Task: estimate the r2SCAN result for monoclinic potassium holmium double tungstate.
Answer: electron density of states mass 6.4 m_e, effective density of conduction states at 300 K 4e+20 per cm³, distance to the next conduction band 0.14 eV, hole mass 5.4 m_e, hole density of states mass 9.4 m_e and effective density of valence states at 300 K 7.2e+20 per cm³